When [Sr(H2O)9]²⁺(aq) (tricapped trigonal prismatic, singlet) is calculated with ωB97M-V/SMD//B3LYP-D4 with no outer waters, the lowest Sr–H2O bond order (Wiberg) is 0.04 and the largest Sr–water Wiberg bond order is 0.05.